## rutile stannic oxide (100) in P4_2/mnm, 12.1 Å slab
DFT (PBE) results
E_surf: 1.06 J m-2

## FeB-type hafnium monosilicide (100) in Pnma, 10.3 Å slab
SevenNet-l3i5 (machine-learned potential) results
E_surf: 2.24 J m-2

## B1 zirconium mononitride (001), 11.4 Å slab
DFT (PBEsol) results
E_surf: 1.61 J m-2

## bct indium (001), 13.7 Å slab
DFT (PBEsol) results
remark: doubtful: it includes the strain energy of another functional's geometry
E_surf: 0.53 J m-2
measured: In (I4/mmm): mean surface energy 0.674 J/m² (high temperature, near melting point)